{"compound": "tetragonal CuZr2As4", "space_group": "P-4m2, no. 115", "method": "PBEsol", "stiffness matrix element C33 [GPa]": 139.7, "stiffness matrix element C44 [GPa]": 69.60, "ν_VRH": 0.297, "polycrystalline P-wave velocity [km/s]": 5.218, "S-wave velocity of the polycrystalline material [km/s]": 2.806, "Debye temperature from elastic constants [K]": 356.1}
{"compound": "tetragonal In2NaSbTe2", "space_group": "I-4m2, no. 119", "method": "PBEsol", "stiffness matrix element C33 [GPa]": 39.27, "stiffness matrix element C44 [GPa]": 3.30, "ν_VRH": 0.387, "polycrystalline P-wave velocity [km/s]": 2.794, "S-wave velocity of the polycrystalline material [km/s]": 1.200, "Debye temperature from elastic constants [K]": 121.2}
{"compound": "tetragonal CuAgCaSi2", "space_group": "I-4m2, no. 119", "method": "HISS", "stiffness matrix element C33 [GPa]": 166.8, "stiffness matrix element C44 [GPa]": 59.75, "ν_VRH": 0.256, "polycrystalline P-wave velocity [km/s]": 5.543, "S-wave velocity of the polycrystalline material [km/s]": 3.176, "Debye temperature from elastic constants [K]": 402.6}
{"compound": "trigonal TiTaC", "space_group": "P31m, no. 157", "method": "PBEsol", "stiffness matrix element C33 [GPa]": 368.8, "stiffness matrix element C44 [GPa]": 101.8, "ν_VRH": 0.308, "polycrystalline P-wave velocity [km/s]": 6.033, "S-wave velocity of the polycrystalline material [km/s]": 3.178, "Debye temperature from elastic constants [K]": 448.3}